Calculated properties

According to MACE-MPA-0+D3(BJ) (machine-learned potential), AgAuB2O4 (No. 5) has a maximum phonon frequency at Γ (simulation cell) of 1116 cm^-1.
According to DFT (PBEsol), the (110) face of Pt3Sn4 (No. 12) (8.0 Å film) has an electron work function of 4.5 eV.
At the DFT-LDA level, ordered Ta0.25Nb0.75C (No. 221) (remark: doubtful: it includes the strain energy of another functional's geometry) shows a ΔEf of -0.6 eV atom⁻¹.
At the r2SCAN meta-GGA level, TaPt2Se6 (P-3m1) shows a mean density of states in a window of roughly ±0.4 eV centred on EF of 0.236 states/eV per atom.
At the r2SCAN+rVV10 level, a neutral Ta vacancy in YTaCo4B4 (P4/mmm) (40-atom cell) shows a mean density of states in a window of roughly ±0.4 eV centred on EF of 0.458 states/eV per atom.
According to DFT (PBEsol), neutral V_O (next to 2 Cr and 1 Mn) in MnCr2TeO8 (No. 65) (24-atom cell) (remark: not the ground state) has an average outward displacement of the defect's nearest neighbors of 0.128 Å and a max. displacement of host atoms of 0.174 Å.
At the HSE06 hybrid DFT level, Sr_Rb (5-fold site) in Rb2SiS3 (No. 12) (1 in 12) (remark: doubtful: it includes the strain energy of another functional's geometry) shows a substitutional energy of 0.7 eV.
At the PET-MAD-S 1.6 (machine-learned potential) level, the (110) face of anti-post-perovskite V3PN (11.7 Å film) shows a surface formation energy of 2.3 J/m².
At the r2SCAN meta-GGA level, SrLa2Bi9 (No. 123) shows a mean density of states in a window of roughly ±0.4 eV centred on EF of 0.546 states/eV per atom.
At the r2SCAN+rVV10 level, Pt_Pd in SrPdZnGe2 (No. 119) (1 in 5) shows a mean density of states in a window of roughly ±0.4 eV centred on EF of 0.314 states/eV per atom.
At the DFT (PBEsol) level, Zr_V in VCoSi (No. 186) (1 in 12) shows a substitutional energy of -0.3 eV.
At the rVV10 level, HfTiPt2Se8 (No. 5) shows a bulk modulus B of 36 GPa.
According to r2SCAN meta-GGA, neutral Sn_i in Ba2Mg4Sn3Sb (No. 115) (40-atom cell) (remark: doubtful) has a mean density of states in a window of roughly ±0.4 eV centred on EF of 0.195 states/eV per atom.
At the HISS level, the (11-20) face of MgB (No. 166) (6.2 Å film) (remark: doubtful: it includes the strain energy of another functional's geometry) shows a surface formation energy of 1.8 J/m².
At the r2SCAN meta-GGA level, the (001) face of RbTiSe2 (No. 15) (8.3 Å film) shows a magnetization M of 0.2 μB per atom.
At the r2SCAN meta-GGA level, Fe_Co (next to 6 Co, 2 Pd and 4 Pt) in Co5Pt2Pd (No. 139) (1 in 20) (remark: doubtful: the cells may differ in a second way, such as a distortion that only some of them made, so their differences needn't come from the stated change) shows a cell parameter a of 5.290 Å, a lattice constant c of 7.314 Å and a relative variation of the volume per atom of -0.403 %.
According to DFT (PBEsol), a neutral Ar interstitial in CaIr2Ge2 (I4/mmm) (25-atom cell, from the pure elements) has a formation energy E_f of 6.6 eV.
According to r2SCAN meta-GGA, LaZn3Si (No. 42) has a cell parameter a of 5.929 Å, a b lattice parameter of 5.943 Å, a lattice constant c of 10.64 Å, a calculated density of 6.433 g/cc, a mean nearest-neighbor separation of 2.627 Å and a mean separation ⟨d⟩ between silicon and its 5 closest neighbors of 2.537 Å.
At the HSE06 hybrid DFT level, TiMnCoGe (No. 216) shows a calculated largest eigenvalue gap in the neighborhood of the Fermi level of 1.211 eV and a calculated E_gap (HOMO-LUMO) of 1.211 eV.
According to SCAN, Li8TeSe3O16 (No. 3) has a mixing energy relative to Li2TeO4 and Li2SeO4 in the P4122 structure of 5.088 meV per atom.
At the DFT-LDA level, the (100) face of YPt2Si (No. 62) (3.6 Å film) (remark: doubtful: it includes the strain energy of another functional's geometry) shows a surface formation energy of 1.9 J/m².
According to r2SCAN+D3(BJ), Sb_Te (next to 1 V and 2 Zr) in Zr3VTe8 (No. 166) (1 in 16) (remark: doubtful: it includes the strain energy of another functional's geometry) has a substitutional energy of 1.5 eV.
According to r2SCAN meta-GGA, neutral V_O (next to 2 Bi and 2 Sc) in LaSc2BiO6 (No. 25) (30-atom cell, from the pure elements) has a formation energy E_f of 4.3 eV.
According to BEEF-vdW, neutral Ta_Ni in TaCo2Ni (No. 123) (32-atom cell) has a mean density of states in a window of roughly ±0.4 eV centred on EF of 0.802 states/eV per atom, a DOS spin polarization near EF of -7.26 %, a total spin magnetic moment of the cell of 2.309 Bohr magnetons and a maximum spin magnetic moment on a single atom of 0.175 Bohr magnetons.